{"formula": "MgMnSe2", "sg": "P-4m2", "case": "+2% biaxial strain in the (001) plane", "xc": "TASK", "effective mass of electrons [m_e]": 1.42}
{"formula": "CaO (calcia)", "sg": "Pm3̄m", "case": "at 4 gigapascals", "xc": "AM05", "effective mass of electrons [m_e]": 0.57, "experiment": "CaO (phase not stated) at ambient pressure: electron mass 0.68 m_e (700 to 800 K, polaron, Hall mobility)"}
{"formula": "Zr₄Fe₂Pt₂SbAs₃", "sg": "C2", "case": "-4.5% biaxial strain parallel to (100), zero out-of-plane strain", "xc": "r2SCAN", "effective mass of electrons [m_e]": 0.49}
{"formula": "Al3PAsSb", "sg": "P3m1", "xc": "rev-vdW-DF2", "remark": "doubtful", "effective mass of electrons [m_e]": 0.14}
{"formula": "C6H13ClN2", "sg": "Cmc21", "case": "at 3 GPa", "xc": "TASK", "effective mass of electrons [m_e]": 1.25}
{"formula": "Mg₃WN₄", "sg": "C2/m", "case": "+1% biaxial strain parallel to (001), zero out-of-plane strain", "xc": "PBEsol", "effective mass of electrons [m_e]": 1.18}
{"formula": "Na₃TaF₈ (sodium octafluorotantalate)", "sg": "C2/c", "case": "+2% (100) biaxial strain", "xc": "r2SCAN", "remark": "doubtful", "effective mass of electrons [m_e]": 7.43}
{"formula": "ZnSc4As4S", "sg": "R3m", "xc": "r2SCAN", "effective mass of electrons [m_e]": 3.91}
{"formula": "C5H13O3P", "sg": "P21/c", "case": "at 1 GPa", "xc": "LDA", "effective mass of electrons [m_e]": 0.71}
{"formula": "CsSrCO₃F", "sg": "P6̄m2", "case": "-3% (112̄0) biaxial strain", "xc": "PBEsol", "effective mass of electrons [m_e]": 0.51}
{"formula": "CuAg₃Zn₂Si₂S₈", "sg": "P1", "case": "+2% [010] uniaxial strain, lateral dimensions fixed", "xc": "r2SCAN", "effective mass of electrons [m_e]": 0.23}
{"formula": "wolframite-type InVO4", "sg": "P2/c", "case": "+2% biaxial strain in the (100) plane", "xc": "optB88-vdW", "effective mass of electrons [m_e]": 2.22}
{"formula": "MgGaAlSe₂STe", "sg": "P1", "xc": "HSE06", "effective mass of electrons [m_e]": 0.24}
{"formula": "half-Heusler NbIrGe", "xc": "LDA", "effective mass of electrons [m_e]": 0.21}
{"formula": "Cd₅HgS₃Te₃", "sg": "Cm", "case": "-1.6% (001) biaxial strain", "xc": "LAK", "effective mass of electrons [m_e]": 0.12}
{"formula": "BeCdHgS₃", "sg": "P3m1", "xc": "r2SCAN", "effective mass of electrons [m_e]": 0.16}
{"formula": "LiBrF₆", "sg": "R3̄m", "xc": "TASK", "remark": "doubtful", "effective mass of electrons [m_e]": 3.55}
{"formula": "ZnGaAlS₄", "sg": "I4̄", "case": "at 2 gigapascals", "xc": "optB88-vdW", "remark": "doubtful", "effective mass of electrons [m_e]": 1.37}
{"formula": "Mg₂Al₂Se₅", "sg": "P3̄m1", "case": "at 1 gigapascals", "xc": "rev-vdW-DF2", "effective mass of electrons [m_e]": 0.17}
{"formula": "C12H14Cl4N4O2Pt", "sg": "P-1", "case": "at 3 GPa", "xc": "GLLB-SC", "effective mass of electrons [m_e]": 2.89}
{"formula": "InAl₄PAs₄", "sg": "R3m", "xc": "LDA", "effective mass of electrons [m_e]": 0.34}
{"formula": "C₁₄H₁₂N₂O₄", "sg": "P1̄", "case": "-0.8% (001) biaxial strain", "xc": "rVV10", "remark": "doubtful", "effective mass of electrons [m_e]": 3.56}
{"formula": "SrTiP2O8", "sg": "C2/c", "xc": "PBEsol", "remark": "doubtful", "effective mass of electrons [m_e]": 2.82}
{"formula": "Ag₂VPO₆", "sg": "C2/m", "xc": "HLE17", "remark": "doubtful", "effective mass of electrons [m_e]": 4.86}